Calculated properties

An O atom (of a hydroxyl; neighbours Ga at 2.02 Å (which has 5 O), Zn at 2.02 Å (5 O), Ga at 2.08 Å (5 O); H at 0.970 Å; 0.97 Å from the defect) at interstitial H (charge +1; as a hydroxyl; nearest metals Ga at 2.4 Å, Ga at 2.7 Å, Zn at 2.7 Å, Ga at 2.8 Å and Ga at 3.2 Å) in amorphous InGaZnO4 (a-InGaZnO4) was studied in r2SCAN ΔSCF (remark: a learned potential made the glass; includes a lasting rearrangement of the glass; without the cell's charged background, about 0.2 eV higher per unit of positive charge), where its core-level O 1s binding-energy shift (relative to its element's mean in the defect-free film) equals 1.97 eV.